Relaxed structures from a DFT study of an O vacancy near the interface of orthorhombic HfO2(100) on amorphous Al2O3

They can include metastable forms and reference structures, such as a clean host or a free molecule. Learned potentials proposed many of the starting structures, and made any amorphous part.

A periodic cell (Al54Hf50O180), relaxed in HSE06:
284
Lattice="11.2608 0 0 0.0512 11.2991 0 0 0 24.4026" pbc="T T T"
O 7.097 3.945 0.022
O 6.181 1.585 0.082
O 3.602 8.141 0.114
O 7.482 8.669 0.118
O 4.477 10.734 0.1
O 1.377 3.393 0.152
O 4.686 4.471 0.236
O 8.602 6.094 0.168
O 10.059 10.034 0.403
O 8.981 2.189 0.516
O 11.12 6.493 0.534
O 1.789 10.943 0.555
Hf 6.395 11.054 0.931
Hf 4.125 6.36 1.045
Hf 1.896 1.656 1.12
Hf 8.83 4.236 1.135
Hf 11.154 8.312 1.325
Hf 1.071 5.069 1.39
Hf 9.843 0.611 1.542
Hf 5.519 3.02 1.452
Hf 7.535 7.201 1.502
Hf 3.216 9.683 1.46
O 3.761 1.807 1.815
O 8.142 10.904 1.971
O 10.601 4.082 2.096
O 5.888 6.201 2.233
O 9.425 7.907 2.423
O 0.428 1.149 2.483
O 7.287 3.409 2.541
O 2.788 5.628 2.506
O 5.087 10.17 2.456
O 6.046 1.205 2.677
O 3.789 8.006 2.717
O 1.622 3.387 2.758
O 8.325 5.647 2.778
O 10.557 10.216 2.843
O 0.375 6.485 3.062
O 7.09 8.515 3.117
O 2.665 10.878 3.126
O 9.377 1.762 3.217
O 4.877 3.939 3.21
Hf 4.341 0.631 3.699
Hf 8.775 9.623 3.68
Hf 11.107 2.885 3.761
Hf 6.564 5.114 3.837
Hf 2.099 7.413 3.76
Hf 7.534 1.833 4.063
Hf 3.061 4.068 4.096
Hf 9.834 6.356 4.056
Hf 5.305 8.62 4.073
Hf 0.823 10.846 4.078
O 3.173 2.006 4.617
O 0.954 8.822 4.623
O 7.703 11.069 4.628
O 9.976 4.325 4.663
O 5.423 6.581 4.691
O 0.158 1.291 5.11
O 2.401 5.813 5.098
O 9.18 8.088 5.08
O 4.68 10.365 5.101
O 6.913 3.537 5.164
O 5.782 1.299 5.34
O 1.306 3.538 5.377
O 8.057 5.817 5.35
O 3.55 8.096 5.362
O 10.339 10.334 5.406
O 8.8 2.032 5.82
O 4.317 4.285 5.833
O 11.079 6.559 5.792
O 6.581 8.829 5.801
O 2.081 11.049 5.829
Hf 1.942 1.782 6.374
Hf 8.707 4.077 6.383
Hf 4.204 6.343 6.38
Hf 10.957 8.603 6.374
Hf 6.484 10.862 6.364
Hf 9.941 0.614 6.702
Hf 5.469 2.863 6.726
Hf 0.954 5.126 6.703
Hf 7.727 7.397 6.698
Hf 3.251 9.659 6.726
O 6.046 6.237 7.245
O 3.764 1.702 7.287
O 10.529 3.969 7.291
O 1.523 8.549 7.279
O 8.282 10.775 7.298
O 0.464 1.117 7.713
O 7.241 3.408 7.742
O 2.724 5.65 7.686
O 9.5 7.929 7.74
O 5.044 10.169 7.776
O 6.125 1.145 8.003
O 1.608 3.377 8.02
O 8.417 5.651 7.956
O 3.887 7.921 7.973
O 10.614 10.162 7.998
O 0.387 6.264 8.437
O 7.159 8.479 8.449
O 9.376 1.753 8.472
O 4.893 3.963 8.474
O 2.696 10.757 8.492
Hf 4.376 0.574 9.018
Hf 11.068 2.849 9.014
Hf 6.603 5.133 8.983
Hf 2.116 7.356 8.975
Hf 8.826 9.675 9.046
Hf 3.09 3.993 9.342
Hf 9.846 6.362 9.331
Hf 0.83 10.769 9.28
Hf 7.576 1.837 9.399
Hf 5.369 8.541 9.383
O 5.351 6.501 9.813
O 3.186 1.955 9.915
O 0.937 8.763 9.903
O 10.029 4.338 9.978
O 7.691 11.113 9.957
O 2.439 5.722 10.215
O 0.195 1.197 10.275
O 6.982 3.577 10.331
O 9.263 8.092 10.391
O 8.029 5.858 10.512
O 4.726 10.305 10.483
O 3.512 8.035 10.63
O 10.274 10.388 10.597
O 5.717 1.334 10.679
O 1.304 3.468 10.688
O 6.733 8.855 10.999
O 8.845 2.021 11.149
O 4.334 4.229 11.205
O 11.068 6.588 11.167
O 2.094 10.886 11.175
Hf 1.868 1.562 11.489
Hf 8.591 4.141 11.622
Hf 4.083 6.262 11.596
Hf 11.014 8.713 11.621
Hf 6.49 10.817 11.673
Hf 0.795 5.033 11.874
Hf 7.84 7.385 11.935
Hf 9.969 0.61 12.143
Hf 3.376 9.512 12.087
Hf 5.317 2.733 12.182
O 5.881 6.79 12.326
O 10.403 4.094 12.632
O 3.399 1.963 12.721
O 2.358 5.899 12.705
O 8.392 10.633 12.67
O 1.49 8.502 12.761
O 0.396 1.628 12.898
O 7.086 3.382 12.936
O 8.3 5.683 13.067
O 9.644 8.057 13.096
O 11.057 10.308 13.083
O 6.096 0.925 13.175
O 5.192 9.779 13.157
O 3.802 7.688 13.392
O 7.364 8.213 13.814
O 9.393 1.944 13.888
Al 10.926 2.957 13.92
O 1.365 3.853 13.879
Al 5.606 7.76 13.867
O 2.853 10.407 13.872
Al 2.103 7.136 14.015
Al 8.646 9.474 14.047
O 4.406 3.771 14.105
Al 2.883 2.876 14.153
Al 1.185 9.88 14.166
Al 7.889 2.713 14.334
O 0.318 6.342 14.426
Al 7.661 5.724 14.71
Al 10.146 7.329 14.705
Al 6.374 0.333 14.8
O 5.91 6.057 14.776
Al 4.197 9.916 14.975
Al 4.462 5.139 15.173
O 7.757 10.518 15.234
O 2.752 5.792 15.328
O 1.575 8.393 15.263
O 8.06 4.125 15.39
Al 0.971 4.941 15.373
O 10 9.021 15.372
O 6.962 1.811 15.474
O 2.345 2.092 15.529
O 5.242 8.491 15.46
O 10.769 3.85 15.559
O 0.769 10.94 15.609
O 8.899 6.571 15.708
O 5.051 11.282 15.777
Al 1.669 0.889 16.487
O 3.219 9.915 16.495
Al 9.338 3.984 16.626
Al 10.976 9.925 16.565
O 4.43 4.861 16.926
Al 2.205 8.609 16.92
Al 8.181 10.267 16.929
Al 6.094 8.112 16.964
Al 7.299 1.985 17.165
O 9.047 2.324 17.243
O 1.159 5.216 17.195
O 7.828 8.596 17.296
Al 2.913 5.641 17.449
O 6.626 6.434 17.405
O 9.779 10.862 17.425
Al 4.336 10.958 17.464
Al 8.529 6.858 17.645
O 7.279 0.298 17.743
O 0.483 1.378 17.728
O 3.087 7.359 17.743
O 2.797 0.645 17.84
O 0.722 9.141 17.792
O 6.42 3.203 17.905
Al 5.917 4.842 17.889
O 5.324 9.381 17.892
O 8.957 5.061 17.967
Al 10.08 1.206 18.165
O 10.29 7.137 18.238
Al 0.214 5.836 18.572
O 5.039 0.261 19
Al 1.646 1.079 19.154
O 3.093 5.328 19.27
Al 0.048 8.316 19.294
Al 6.878 0.095 19.458
O 1.213 6.98 19.47
Al 4.976 9.212 19.581
O 10.136 2.089 19.741
O 1.657 2.832 19.721
O 5.828 4.938 19.651
O 7.956 6.79 19.707
Al 3.05 7.225 19.733
O 10.805 4.718 19.755
O 4.969 7.47 19.843
O 3.201 9.178 19.821
Al 9 5.127 19.942
O 0.533 11.139 19.964
O 8.713 0.156 20.061
O 9.794 8.876 20.124
Al 3.032 3.867 20.212
O 4.424 2.822 20.288
O 8.082 3.685 20.299
Al 6.282 6.453 20.323
O 6.402 9.962 20.34
Al 4.437 1.073 20.429
O 6.76 1.621 20.352
Al 0.066 3.18 20.384
Al 6.238 3.373 20.429
O 2.752 0.552 20.507
Al 8.551 1.959 20.628
Al 2.046 10.207 20.742
Al 10.213 10.553 20.664
O 0.825 8.905 20.987
Al 8.88 7.675 21.138
O 9.28 5.967 21.557
O 3.033 7.146 21.784
O 2.501 4.269 21.907
O 4.995 0.296 21.952
O 7.716 8.694 22.037
O 0.198 2.743 22.094
O 6.395 6.244 22.058
Al 6.326 10.248 22.091
O 6.167 3.519 22.248
O 8.689 2.068 22.4
O 0.471 6.33 22.441
Al 0.286 8.087 22.434
O 2.762 10.063 22.421
O 10.281 10.524 22.416
O 5.277 8.867 22.547
Al 2.129 5.875 22.616
Al 3.581 8.519 22.789
Al 1.773 2.962 22.888
O 9.829 7.962 22.866
Al 3.641 0.141 23.092
Al 6.565 7.755 23.1
Al 7.215 2.491 23.335
Al 10.023 5.998 23.285
O 2.714 1.59 23.396
Al 10.141 2.47 23.414
Al 6.025 4.972 23.382
Al 8.832 9.541 23.416
O 7.411 10.836 23.392
O 10.022 4.225 23.783
Al 0.26 10.631 23.826
O 0.823 8.879 23.89
O 11.117 1.1 24.215
O 2.438 5.796 24.335
O 5.891 6.656 24.311

A periodic cell (Al54Hf50O180, charge -1, net moment 1 μB), relaxed in HSE06:
284
Lattice="11.2608 0 0 0.0512 11.2991 0 0 0 24.4026" pbc="T T T"
O 6.179 1.597 0.094
O 7.088 3.962 0.061
O 3.601 8.176 0.095
O 7.486 8.663 0.11
O 4.48 10.741 0.099
O 1.384 3.419 0.161
O 4.677 4.477 0.241
O 8.575 6.093 0.157
O 10.067 10.039 0.402
O 8.925 2.182 0.472
O 11.067 6.453 0.502
O 1.807 10.969 0.527
Hf 6.381 11.071 0.942
Hf 1.894 1.687 1.134
Hf 8.841 4.243 1.14
Hf 4.093 6.396 1.053
Hf 1.086 5.13 1.405
Hf 11.209 8.27 1.352
Hf 9.829 0.606 1.536
Hf 5.515 3.043 1.456
Hf 7.526 7.195 1.5
Hf 3.195 9.695 1.47
O 3.77 1.823 1.815
O 8.127 10.893 1.964
O 10.608 4.062 2.081
O 5.891 6.167 2.221
O 9.436 7.902 2.433
O 0.413 1.142 2.458
O 2.85 5.563 2.546
O 5.076 10.18 2.462
O 7.298 3.41 2.553
O 6.057 1.207 2.676
O 3.822 7.998 2.685
O 1.627 3.366 2.764
O 8.326 5.648 2.776
O 10.505 10.25 2.856
O 0.35 6.44 3.081
O 7.076 8.506 3.11
O 2.682 10.939 3.118
O 9.364 1.766 3.2
O 4.895 3.904 3.248
Hf 4.348 0.649 3.695
Hf 11.107 2.869 3.746
Hf 2.081 7.409 3.657
Hf 8.759 9.616 3.679
Hf 6.559 5.108 3.834
Hf 0.831 10.771 4.044
Hf 7.534 1.841 4.061
Hf 3.057 4.072 4.104
Hf 9.814 6.357 4.067
Hf 5.294 8.628 4.074
O 3.183 2.009 4.636
O 7.699 11.07 4.63
O 9.962 4.309 4.657
O 5.425 6.584 4.689
O 0.929 8.78 4.659
O 0.164 1.264 5.088
O 2.387 5.821 5.114
O 9.159 8.086 5.092
O 4.683 10.377 5.104
O 6.917 3.536 5.176
O 5.788 1.304 5.346
O 3.556 8.107 5.345
O 1.297 3.53 5.377
O 8.051 5.812 5.355
O 10.333 10.316 5.416
O 8.806 2.025 5.819
O 4.317 4.293 5.846
O 11.039 6.537 5.82
O 6.577 8.83 5.803
O 2.079 11.029 5.822
Hf 1.936 1.762 6.35
Hf 8.711 4.071 6.376
Hf 4.188 6.352 6.361
Hf 10.957 8.588 6.377
Hf 6.483 10.863 6.36
Hf 9.95 0.602 6.683
Hf 5.465 2.864 6.722
Hf 0.96 5.125 6.691
Hf 7.719 7.393 6.696
Hf 3.25 9.65 6.715
O 6.035 6.235 7.248
O 3.759 1.695 7.289
O 10.528 3.963 7.293
O 1.523 8.543 7.293
O 8.281 10.77 7.299
O 0.462 1.109 7.708
O 7.24 3.401 7.745
O 2.728 5.645 7.697
O 9.488 7.923 7.754
O 5.042 10.165 7.778
O 6.123 1.141 8.003
O 1.606 3.372 8.017
O 8.411 5.645 7.958
O 3.885 7.917 7.972
O 10.614 10.154 8.002
O 0.387 6.261 8.444
O 9.376 1.745 8.472
O 4.893 3.952 8.485
O 7.153 8.477 8.453
O 2.694 10.754 8.494
Hf 4.371 0.573 9.008
Hf 11.066 2.845 9.002
Hf 6.596 5.13 8.976
Hf 2.115 7.352 8.973
Hf 8.825 9.671 9.038
Hf 3.082 3.994 9.332
Hf 9.841 6.36 9.325
Hf 0.829 10.764 9.274
Hf 7.575 1.835 9.39
Hf 5.363 8.539 9.377
O 5.347 6.497 9.818
O 3.188 1.954 9.916
O 0.937 8.76 9.91
O 10.027 4.332 9.979
O 7.689 11.109 9.957
O 2.435 5.717 10.222
O 0.196 1.191 10.275
O 6.98 3.572 10.334
O 9.26 8.088 10.395
O 8.025 5.853 10.513
O 4.724 10.302 10.485
O 3.509 8.033 10.633
O 10.272 10.384 10.596
O 5.715 1.331 10.677
O 1.302 3.464 10.685
O 6.725 8.848 11.004
O 8.844 2.018 11.15
O 4.332 4.227 11.214
O 11.064 6.584 11.17
O 2.096 10.882 11.178
Hf 1.872 1.56 11.482
Hf 8.593 4.137 11.617
Hf 4.082 6.258 11.596
Hf 11.011 8.708 11.617
Hf 6.491 10.813 11.666
Hf 0.796 5.029 11.869
Hf 7.837 7.379 11.934
Hf 9.973 0.607 12.134
Hf 3.378 9.511 12.086
Hf 5.32 2.728 12.174
O 5.879 6.779 12.333
O 10.404 4.09 12.633
O 3.399 1.96 12.723
O 2.354 5.899 12.707
O 8.393 10.631 12.666
O 1.488 8.498 12.765
O 0.401 1.625 12.894
O 7.087 3.379 12.938
O 8.301 5.678 13.07
O 9.641 8.051 13.094
O 11.056 10.304 13.081
O 6.094 0.921 13.168
O 5.19 9.779 13.165
O 3.803 7.684 13.396
O 7.361 8.212 13.809
O 9.402 1.936 13.886
Al 10.932 2.952 13.918
O 1.366 3.855 13.874
Al 5.607 7.752 13.872
O 2.852 10.403 13.874
Al 2.102 7.134 14.016
Al 8.646 9.469 14.039
O 4.403 3.761 14.119
Al 2.878 2.87 14.154
Al 1.183 9.875 14.163
Al 7.9 2.707 14.328
O 0.314 6.338 14.435
Al 7.665 5.705 14.715
Al 10.138 7.322 14.702
Al 6.372 0.325 14.792
O 5.915 6.045 14.783
Al 4.197 9.913 14.975
Al 4.462 5.132 15.18
O 7.751 10.505 15.225
O 2.752 5.79 15.329
O 1.578 8.39 15.266
O 8.083 4.109 15.394
Al 0.972 4.936 15.374
O 10.001 9.013 15.364
O 6.975 1.799 15.46
O 2.312 2.097 15.528
O 5.241 8.483 15.467
O 10.778 3.833 15.567
O 0.764 10.936 15.605
O 8.891 6.572 15.707
O 5.048 11.285 15.772
Al 1.637 0.896 16.492
O 3.223 9.914 16.497
Al 9.351 3.951 16.646
Al 10.97 9.919 16.559
O 4.424 4.862 16.934
Al 2.206 8.613 16.922
Al 8.171 10.256 16.92
Al 6.085 8.107 16.976
Al 7.302 1.979 17.152
O 1.16 5.223 17.196
O 9.048 2.3 17.28
O 7.82 8.587 17.294
O 6.623 6.427 17.415
O 9.766 10.839 17.414
Al 2.912 5.649 17.453
Al 4.33 10.968 17.463
Al 8.529 6.853 17.643
O 7.257 0.288 17.718
O 0.449 1.353 17.743
O 3.098 7.366 17.741
O 2.785 0.655 17.83
O 0.724 9.148 17.79
O 6.421 3.208 17.863
Al 5.911 4.837 17.899
O 5.327 9.391 17.898
O 8.983 5.06 17.966
Al 10.047 1.155 18.244
O 10.289 7.152 18.233
Al 0.212 5.851 18.566
O 5.034 0.284 18.997
Al 1.635 1.092 19.148
O 3.103 5.34 19.272
Al 0.047 8.327 19.294
Al 6.874 0.119 19.434
O 1.22 6.996 19.455
Al 4.993 9.219 19.591
O 1.673 2.85 19.704
O 5.831 4.927 19.663
O 7.963 6.788 19.707
Al 3.057 7.236 19.738
O 10.166 2.138 19.765
O 10.821 4.75 19.77
O 4.987 7.475 19.838
O 3.214 9.189 19.823
O 8.779 0.202 19.947
Al 9.013 5.142 19.953
O 0.53 11.143 19.957
O 9.791 8.886 20.122
Al 3.048 3.877 20.213
O 6.792 1.63 20.342
O 4.438 2.827 20.314
O 8.085 3.708 20.299
Al 6.289 6.447 20.33
O 6.423 9.992 20.335
Al 4.424 1.077 20.435
Al 0.098 3.217 20.4
O 2.742 0.562 20.494
Al 6.251 3.377 20.481
Al 8.574 1.994 20.617
Al 2.048 10.216 20.74
Al 10.223 10.556 20.663
O 0.823 8.914 20.986
Al 8.886 7.684 21.151
O 9.282 5.978 21.565
O 3.036 7.164 21.766
O 4.985 0.299 21.948
O 2.511 4.287 21.896
O 7.71 8.697 22.032
O 0.227 2.767 22.102
O 6.391 6.24 22.065
Al 6.326 10.261 22.094
O 6.212 3.51 22.285
O 8.713 2.059 22.38
O 0.476 6.341 22.427
Al 0.288 8.096 22.442
O 2.761 10.081 22.412
O 10.281 10.537 22.411
O 5.277 8.874 22.52
Al 2.134 5.892 22.606
Al 3.581 8.537 22.78
Al 1.795 2.995 22.907
O 9.83 7.977 22.86
Al 3.635 0.154 23.108
Al 6.558 7.76 23.101
Al 10.022 6 23.3
O 2.731 1.617 23.394
Al 7.287 2.49 23.404
Al 10.155 2.472 23.401
Al 6.021 4.973 23.408
Al 8.832 9.543 23.432
O 7.412 10.842 23.392
O 9.991 4.217 23.764
Al 0.263 10.636 23.84
O 0.834 8.879 23.9
O 11.105 1.111 24.215
O 2.455 5.797 24.313
O 5.867 6.675 24.314

A periodic cell (Al54Hf50O180, charge -1, net moment 1 μB), relaxed in HSE06:
284
Lattice="11.2608 0 0 0.0512 11.2991 0 0 0 24.4026" pbc="T T T"
O 7.106 3.981 0.041
O 6.194 1.615 0.096
O 3.585 8.169 0.101
O 7.495 8.641 0.091
O 4.473 10.752 0.135
O 1.399 3.345 0.217
O 4.682 4.481 0.207
O 8.607 6.093 0.172
O 10.049 10.003 0.4
O 8.936 2.195 0.482
O 11.115 6.461 0.515
O 1.761 10.895 0.533
Hf 6.366 11.095 0.945
Hf 4.113 6.387 1.045
Hf 1.95 1.57 1.198
Hf 8.84 4.248 1.154
Hf 11.168 8.263 1.342
Hf 1.085 5.04 1.397
Hf 9.823 0.605 1.52
Hf 5.529 3.083 1.453
Hf 7.529 7.198 1.5
Hf 3.168 9.652 1.53
O 3.829 1.917 1.8
O 8.122 10.883 1.961
O 10.607 4.093 2.106
O 5.92 6.119 2.191
O 0.352 1.186 2.428
O 9.413 7.92 2.415
O 2.787 5.603 2.51
O 5.023 10.198 2.508
O 7.309 3.426 2.558
O 3.902 7.909 2.638
O 6.072 1.217 2.674
O 1.623 3.372 2.804
O 8.342 5.663 2.787
O 10.541 10.23 2.838
O 2.623 11.267 2.943
O 0.364 6.554 3.026
O 7.063 8.519 3.099
O 9.351 1.764 3.197
O 4.893 3.946 3.248
Hf 4.355 0.7 3.681
Hf 2.117 7.482 3.689
Hf 8.765 9.628 3.669
Hf 11.1 2.856 3.759
Hf 6.572 5.127 3.846
Hf 0.879 10.742 4.019
Hf 7.539 1.853 4.066
Hf 3.06 4.101 4.107
Hf 9.846 6.367 4.059
Hf 5.283 8.658 4.072
O 7.698 11.076 4.627
O 3.223 2.06 4.666
O 9.975 4.326 4.659
O 5.431 6.6 4.683
O 0.864 8.762 4.657
O 0.19 1.264 5.079
O 2.397 5.845 5.109
O 9.156 8.091 5.079
O 4.665 10.412 5.104
O 6.922 3.549 5.177
O 3.555 8.122 5.341
O 5.803 1.321 5.351
O 1.303 3.543 5.392
O 8.06 5.824 5.359
O 10.325 10.33 5.403
O 8.827 2.042 5.812
O 11.04 6.54 5.818
O 6.566 8.845 5.8
O 2.1 11.028 5.774
O 4.325 4.318 5.852
Hf 1.942 1.774 6.341
Hf 8.717 4.086 6.377
Hf 4.196 6.362 6.361
Hf 10.944 8.601 6.379
Hf 6.485 10.877 6.357
Hf 9.958 0.608 6.672
Hf 5.464 2.876 6.721
Hf 0.963 5.136 6.693
Hf 7.715 7.404 6.688
Hf 3.26 9.668 6.718
O 6.04 6.246 7.248
O 3.762 1.701 7.294
O 10.532 3.977 7.299
O 1.524 8.561 7.283
O 8.282 10.785 7.298
O 0.468 1.112 7.698
O 7.241 3.411 7.74
O 2.73 5.659 7.695
O 9.48 7.931 7.749
O 5.046 10.178 7.781
O 6.125 1.153 8.007
O 1.61 3.379 8.021
O 8.412 5.654 7.96
O 3.888 7.93 7.967
O 10.612 10.163 7.998
O 0.388 6.277 8.442
O 9.381 1.754 8.469
O 4.894 3.961 8.488
O 7.151 8.489 8.45
O 2.693 10.769 8.482
Hf 4.376 0.584 9.01
Hf 11.068 2.852 9
Hf 6.599 5.136 8.977
Hf 2.116 7.362 8.967
Hf 8.823 9.68 9.035
Hf 3.084 4 9.334
Hf 9.841 6.366 9.324
Hf 0.829 10.77 9.27
Hf 7.581 1.841 9.387
Hf 5.365 8.547 9.378
O 5.349 6.505 9.817
O 3.192 1.962 9.922
O 0.938 8.767 9.907
O 10.033 4.34 9.983
O 7.689 11.116 9.958
O 2.437 5.726 10.218
O 0.201 1.196 10.268
O 6.989 3.578 10.328
O 9.259 8.095 10.392
O 8.027 5.859 10.514
O 4.724 10.309 10.486
O 3.509 8.04 10.631
O 10.273 10.391 10.595
O 5.717 1.338 10.681
O 1.304 3.47 10.688
O 6.724 8.853 11.005
O 8.848 2.022 11.15
O 4.334 4.232 11.218
O 11.063 6.59 11.171
O 2.097 10.886 11.175
Hf 1.871 1.564 11.481
Hf 8.593 4.14 11.617
Hf 4.08 6.264 11.594
Hf 11.011 8.712 11.615
Hf 6.49 10.819 11.667
Hf 0.792 5.033 11.869
Hf 7.836 7.383 11.933
Hf 9.971 0.608 12.134
Hf 3.377 9.515 12.087
Hf 5.314 2.729 12.181
O 5.879 6.78 12.333
O 10.403 4.092 12.637
O 3.396 1.957 12.728
O 2.353 5.9 12.705
O 8.393 10.632 12.666
O 1.487 8.499 12.764
O 0.399 1.625 12.892
O 7.085 3.381 12.938
O 8.3 5.679 13.071
O 9.64 8.052 13.092
O 11.055 10.304 13.082
O 6.095 0.923 13.173
O 5.188 9.783 13.167
O 3.802 7.685 13.396
O 7.36 8.213 13.809
O 9.4 1.935 13.886
Al 10.931 2.95 13.919
O 1.365 3.853 13.875
Al 5.607 7.749 13.873
O 2.849 10.402 13.876
Al 2.101 7.132 14.016
Al 8.646 9.469 14.038
O 4.4 3.754 14.125
Al 2.874 2.865 14.16
Al 1.181 9.873 14.165
Al 7.895 2.702 14.326
O 0.311 6.334 14.435
Al 7.663 5.697 14.716
Al 10.134 7.317 14.699
Al 6.369 0.32 14.794
O 5.912 6.039 14.783
Al 4.195 9.908 14.976
Al 4.457 5.129 15.181
O 7.75 10.502 15.226
O 2.75 5.787 15.327
O 1.577 8.386 15.266
O 8.082 4.102 15.397
Al 0.972 4.932 15.375
O 9.999 9.008 15.364
O 6.974 1.794 15.463
O 2.304 2.096 15.535
O 5.241 8.479 15.467
O 10.778 3.827 15.569
O 0.762 10.932 15.608
O 8.887 6.567 15.706
O 5.044 11.281 15.775
Al 1.627 0.894 16.499
O 3.224 9.903 16.5
Al 9.352 3.937 16.648
Al 10.97 9.912 16.56
O 4.42 4.853 16.936
Al 2.206 8.601 16.922
Al 8.171 10.248 16.919
Al 6.084 8.1 16.976
Al 7.302 1.97 17.155
O 1.162 5.209 17.199
O 9.046 2.29 17.293
O 7.818 8.579 17.294
O 6.62 6.418 17.415
O 9.765 10.828 17.416
Al 2.911 5.635 17.466
Al 4.325 10.962 17.464
Al 8.529 6.843 17.64
O 7.252 0.279 17.715
O 3.095 7.353 17.747
O 2.778 0.645 17.833
O 0.44 1.343 17.754
O 0.724 9.137 17.789
O 6.416 3.194 17.872
Al 5.91 4.826 17.897
O 5.325 9.383 17.901
O 8.983 5.05 17.965
O 10.291 7.137 18.227
Al 10.039 1.139 18.263
Al 0.211 5.836 18.567
O 5.03 0.283 18.996
Al 1.629 1.082 19.155
O 3.098 5.325 19.288
Al 0.045 8.314 19.288
Al 6.866 0.111 19.43
O 1.216 6.983 19.458
Al 4.988 9.206 19.593
O 1.673 2.839 19.717
O 5.828 4.918 19.66
O 7.964 6.777 19.702
Al 3.053 7.223 19.745
O 10.173 2.13 19.784
O 10.822 4.735 19.772
O 4.983 7.463 19.841
O 3.211 9.175 19.828
O 8.785 0.197 19.929
Al 9.013 5.126 19.946
O 0.525 11.13 19.964
O 9.787 8.869 20.115
Al 3.046 3.863 20.235
O 4.437 2.814 20.318
O 8.082 3.693 20.288
Al 6.291 6.438 20.321
O 6.416 9.987 20.334
Al 4.418 1.064 20.439
O 6.793 1.614 20.351
Al 0.103 3.209 20.42
O 2.738 0.548 20.498
Al 6.249 3.364 20.469
Al 8.576 1.986 20.621
Al 2.044 10.203 20.744
Al 10.216 10.537 20.658
O 0.819 8.9 20.983
Al 8.882 7.667 21.148
O 9.276 5.954 21.562
O 3.033 7.143 21.777
O 2.517 4.255 21.93
O 4.982 0.288 21.953
O 7.71 8.697 22.02
O 0.238 2.759 22.123
O 6.399 6.242 22.056
Al 6.322 10.256 22.094
O 6.213 3.511 22.273
O 8.716 2.064 22.384
O 0.474 6.314 22.422
Al 0.283 8.069 22.428
O 2.759 10.063 22.415
O 10.25 10.505 22.405
O 5.271 8.871 22.524
Al 2.133 5.869 22.618
O 9.824 7.947 22.85
Al 3.575 8.523 22.788
Al 1.801 2.955 22.952
Al 3.642 0.123 23.118
Al 6.56 7.76 23.092
Al 10.027 5.986 23.294
O 2.725 1.567 23.426
Al 7.286 2.503 23.392
Al 10.16 2.463 23.412
Al 6.025 4.977 23.39
Al 8.822 9.528 23.424
O 7.397 10.834 23.403
O 10.027 4.215 23.787
Al 0.241 10.605 23.83
O 0.81 8.848 23.886
O 11.074 1.067 24.19
O 2.432 5.788 24.332
O 5.869 6.678 24.301
